Simulation summary

Calculations on rhombohedral BaMgTe2 in R3m, #160 with PET-MAD-S 1.6 (machine-learned potential) yield a formation energy per atom of -1.51 eV atom⁻¹.

With GGA-PBEsol, we obtain for MgCd3Se2S2 in Cmm2 an electron effective mass of 0.13 m_0.

With r²SCAN, we obtain for rhombohedral YCuZn4 in R3m, #160 (remark: without LO-TO splitting) a highest Γ-point phonon frequency of 254 1/cm.

With GGA-PBEsol, we obtain for ScCu2YO4 in P-3m1 (remark: without LO-TO splitting) a highest Γ-point phonon frequency of 733 1/cm.